Computed values

amorphous ternary oxide containing indium and zinc in a mole ratio of 1 to 2, Zn atom (bonded to 4 O; 3.68 Å from the defect) at an O vacancy (charge 0; the missing O was bonded to 1 In and 3 Zn; nearest metals Zn at 1.5 Å, Zn at 1.7 Å, Zn at 1.8 Å, In at 2.8 Å and In at 2.9 Å) / r2SCAN (remark: not checked against measurements; a learned potential made the glass; with the core hole its sign may differ) / Zn 1s XPS binding energy shift (initial-state approximation) referenced to the mean of all Zn sites in the defect-free film: -0.03 eV / defect-induced initial-state shift in the Zn 1s binding energy of the same atom: -0.07 eV
ferroelectric orthorhombic HfO2, Ti-on-Hf substitution, charge -2, spin 1, about C1 symmetry, nucleus: O with 3 Hf at 2.03 to 2.14 Å, 3.55 Å from the atom with the most spin / HSE06 (remark: the electron may be partly the host's own) / isotropic part of the ¹⁷O hyperfine tensor: -2.55 MHz / ¹⁷O anisotropic HFCC A_aniso (A∥ = A_iso + 2A_aniso): -0.60 MHz / CQ(¹⁷O): 1.59 MHz / η_EFG: 0.49 / Voronoi spin population of the atom: 0.012 electrons / l = 0 projected spin population in the atom's PAW sphere: 0.001 electrons
diffusion of P toward the bulk at the Al/Sc-terminated Al3Sc(111) surface, 1.1 P atoms/nm², from its most stable site up to 2.15 Å deep to that 2.15 to 4.3 Å deep / BEEF-vdW on rescaled rev-vdW-DF2 geometries (remark: not checked against measurements; a host atom moved far off its site; metastable, as a structure with a displaced host atom lies over 1 eV lower; the saddle leads to a state with a displaced host atom; not the effective barrier, as the route passes a lower minimum that would trap the atom) / ETS − EIS without zero-point energy: 1.12 eV
polar orthorhombic Hf0.5Zr0.5O2(111) thin film (space group Pca2_1) with iridium (111) top and bottom electrodes shorted together, 6 cation planes thick, ordered alloy, fcc Ir strained to fit the film, abrupt single-domain model, polarization counted from cubic fluorite, with 1 O added for each outermost cation at its top interface, polarized away from the top interface, at the interface that the polarization points away from / r2SCAN+rVV10 (remark: not checked against measurements) / interplanar distance from the film's interfacial cation layer to the nearest electrode plane: 3.64 Å / buckling of the first electrode layer: 0.12 Å / Bader charge summed over the near half of the electrode, per interface area: 6.99 e/nm² / average Bader charge per O atom in the film's outermost O layer: -1.03 e / maximum vertical offset Δz of the film's O from its outermost cations (positive toward the electrode): 2.48 Å
amorphous In-Ga oxide (In:Ga = 1:2), Ga atom (bonded to 4 O at 1.78 to 1.91 Å), defect-free, quenched sample 8 / LAK on r2SCAN geometries (remark: such values missed their lab check; a learned potential made the glass) / C_Q (e²qQ/h) of ⁷¹Ga: 17.9 MHz
a single V adatom on Zn(0001) / r2SCAN+rVV10 (remark: this method missed its lab check on metal adatoms) / Ead, free-atom reference (negative for exothermic adsorption): -2.035 eV
Si2N2O (space group #36), vanadium-on-Si substitution, charge -2, spin 3/2, about C1 symmetry, nucleus: Si with 1 O at 1.64 Å and 3 N at 1.65 to 1.75 Å, 3.06 Å from the atom with the most spin / DD-PBE0 on HSE06 geometries / Voronoi spin population of the atom: 0.008 electrons
H/Si(100)-(2×1) (1 ML, one H per dimer atom), surface Si atom (bonded to 3 Si, and to Cu of the adsorbate; 0.1 Å below the adsorbate-free surface's top heavy atom) beside the adsorbed product of the step Si-H* + Cu(hfac)2 → Si-Cu(hfac)* + Hhfac, coverage 0.85 per nm² / r2SCAN+rVV10 (remark: the product may have lower forms) / length of the shortest silicon–silicon bond: 2.32 Å / d_max(Si–Si): 2.43 Å / interatomic distance of the Si-Cu bond (substrate to adsorbate): 2.25 Å